Calculated properties

At the r²SCAN+U level, Sr4CoTaO8 (Cmmm) shows a frequency of the strongest IR mode of 409 cm^-1, an intensity of the strongest IR band of 2548 km/mol, a total infrared absorption intensity of 12548 km/mol and an ω$_{LO}$,max of 761 cm^-1.

According to PBEsol + spin-orbit coupling, BaIrP (P2$_{1}$3) has an intrinsic resistivity at 300 K of 82.0 uOhm cm.

At the r²SCAN+U level, Y$_{2}$MgMnO$_{6}$ (P2$_{1}$/c) shows a single-axis rms displacement u$_{rms}$ (Y, 298 K) of 0.065 Å, a single-axis rms displacement u$_{rms}$ (Mg, 298 K) of 0.065 Å, a single-axis rms displacement u$_{rms}$ (Mn, 298 K) of 0.052 Å and a single-axis rms displacement u$_{rms}$ (O, 298 K) of 0.072 Å.

According to r²SCAN, MgZrPd$_{2}$Sb$_{2}$ (I$\bar{4}$2d) (600 K) has a κ$_{L}$ of 3.9 W/(m K), a κ$_{lat}$ without phonon-isotope scattering of 3.9 W/(m K), a lattice thermal conductivity at a grain size of 100 nm of 2.6 W/(m K), a lattice component of thermal diffusivity of 2.0 mm²/s, a constant-volume volumetric heat capacity ρc_v of 1.93 MJ/(m³ K) and an anharmonic phonon line width in % of frequency (heat-capacity-weighted average) of 1.7.

At the r²SCAN level, BaSrTi$_{2}$N$_{4}$ (P4mm) (300 K) shows a phonon thermal conductivity in the a direction inside one 100 nm grain of 6.2 W/(m K), a κ$_{L}$ ∥ b (within one 100 nm grain) of 6.2 W/(m K) and a phonon thermal conductivity in the c direction inside one 100 nm grain of 3.1 W/(m K).

According to r²SCAN + spin-orbit coupling, hole-type charge carriers in pyrochlore Y$_{2}$Pt$_{2}$O$_{7}$ (remark: The holes are so heavy that they may hop rather than move in bands, which the calculation assumes) has a peak thermoelectric power factor per relaxation time at 300 K of 12 ×10¹⁰ W/(m K² s), a peak thermoelectric power factor per relaxation time at 600 K of 17 ×10¹⁰ W/(m K² s) and a peak thermoelectric power factor per relaxation time at 900 K of 19 ×10¹⁰ W/(m K² s).

According to r²SCAN and r²SCAN+rVV10, PdSe$_{6}$Br$_{2}$ (P$\bar{1}$) has a static dielectric constant ε$_{0}$ of 9.8.

At the r²SCAN level, Dy$_{3}$CoGaSe$_{7}$ (P6$_{3}$) shows a phonon cut-off frequency ν$_{max}$ of 278 cm^-1, a highest longitudinal-optic mode frequency at the Brillouin zone centre of 278 cm^-1, an average phonon frequency of 133 cm^-1, a Debye temp. (from avg. phonon frequency) of 256 K, a largest frequency gap in the phonon band structure of 37 cm^-1 and a ZPE of 24.8 meV atom⁻¹.

According to r²SCAN, Nb4Ni2C (Fd-3m) (remark: without LO-TO splitting) has a highest phonon wavenumber at q = 0 (without LO–TO splitting) of 658 cm^-1.

At the HSE06 + spin-orbit coupling level, free carriers (electrons) in Sc$_{2}$Pt$_{3}$Si$_{2}$ (Pbam) shows a peak thermoelectric power factor per relaxation time at 300 K of 0.35 ×10¹⁰ W/(m K² s), a peak thermoelectric power factor per relaxation time at 600 K of 0.63 ×10¹⁰ W/(m K² s) and a peak thermoelectric power factor per relaxation time at 900 K of 0.42 ×10¹⁰ W/(m K² s).

According to r²SCAN, Zn$_{2}$AlCr$_{3}$S$_{8}$ (R$\bar{3}$m) (600 K) has a cutoff frequency for 50% of the phonon heat transport in 100 nm grains of 81 cm^-1 and a cutoff frequency for 90% of the phonon heat transport in 100 nm grains of 186 cm^-1.

According to r²SCAN+U, SrLaMo$_{2}$O$_{8}$ (I$\bar{4}$) has an average on-site force constant of Sr of 114 N/m, an average on-site force constant of La of 174 N/m, an average on-site force constant of Mo of 757 N/m and an average on-site force constant of O of 219 N/m.

According to r²SCAN, Li$_{3}$AlSiO$_{5}$ (Pna2$_{1}$) (600 K) has a wavenumber below which vibrational modes carry 50% of the heat current of 92 cm^-1 and a wavenumber below which vibrational modes carry 90% of the heat current of 228 cm^-1.

According to r²SCAN+rVV10, Ge2SeS (P21/m) has a pressure coefficient of the highest-frequency mode of 0.9 cm-1/GPa, a −d ln ω$_{max}$/d ln V of 0.08, a minimum mode Grüneisen parameter for frequencies at or above 50 cm-1 of -0.3 and a B of 26 GPa.

At the r²SCAN+rVV10 level, AsTe (P-1) shows an average on-site force constant of As of 129 N/m and an average on-site force constant of Te of 89 N/m.

At the r²SCAN level, BaPb$_{2}$BrF$_{5}$ (P4/nmm) (remark: without LO-TO splitting) shows a highest phonon wavenumber at q = 0 (without LO–TO splitting) of 380 cm^-1.

According to r²SCAN+rVV10 and r²SCAN, Sr2ZnBiSb (Cmc21) has a highest thickness-shear piezoelectric coupling K² of 23.4 %, a largest effective transverse piezoelectric coefficient of a clamped film of 1.35 C/m² and a (e$_{31}$,f²/ε)_max of 9.2 GPa.

At the r²SCAN level, indium oxyhydroxide (Pmn2$_{1}$) (300 K) shows a κ$_{L}$ along a of 22 W/(m K), a κ$_{ph}$ ∥ b of 13 W/(m K) and a lattice thermal conductivity along the c axis of 16 W/(m K).

According to r²SCAN + spin-orbit coupling, free carriers (electrons) in β-copper(I) iodide (P$\bar{3}$m1) has a thermopower at 900 K for a doping level of 1e+18 cm⁻³ of -475 μV K⁻¹, a thermopower at 900 K for a doping level of 1e+19 cm⁻³ of -282 μV K⁻¹ and a thermopower at 900 K for a doping level of 1e+20 cm⁻³ of -134 μV K⁻¹.

According to r²SCAN + spin-orbit coupling, hole-type charge carriers in Ga$_{4}$SnSb$_{2}$Se (I$\bar{4}$2m) (remark: The undoped crystal's own electrons and holes change the coefficient by 10 μV/K or more up to 10¹⁹ per cm³ at 600 K and up to 10¹⁹ at 900 K, and the second set's often at heavier doping and lower temperature too. Those values, of which some even have their sign reversed, hang on the gap, and on giving electrons and holes the same relaxation time. r2SCAN usually makes a gap too narrow. HSE06 gives these bands a gap of 0.59 eV) has a thermopower at 300 K for a doping level of 1e+18 cm⁻³ of 390 μV K⁻¹, a thermopower at 300 K for a doping level of 1e+19 cm⁻³ of 215 μV K⁻¹, a thermopower at 300 K for a doping level of 1e+20 cm⁻³ of 92 μV K⁻¹ and a thermopower at 300 K for a doping level of 1e+21 cm⁻³ of 38 μV K⁻¹.

At the r²SCAN level, Ba(AsF$_{6}$)(BF$_{4}$) (Pnma) (remark: has imaginary modes) shows an electronic dielectric constant of 1.91, a n of 1.38, a refractive index anisotropy (Δn) of 0.004, an electronic zero-frequency reflectivity R(0) of 0.026, a clamped-ion polarisability of 11.0 Å³ per formula unit and an ω$_{LO}$,max of 1137 cm^-1.

At the r²SCAN level, LiBiF$_{4}$ (I4$_{1}$/a) shows an ω$_{LO}$,max of 551 cm^-1.

At the r²SCAN level, AgB$_{4}$O$_{6}$F (C2) shows a formation energy relative to the convex hull of 1 meV atom⁻¹, a cohesive energy per atom of 6.14 eV atom⁻¹ and a mass density of 3.19 g cm⁻³.

According to r²SCAN+rVV10, MnPt$_{3}$O$_{8}$ (R$\bar{3}$m) has an average volume per atom of 11.5 Å3/atom.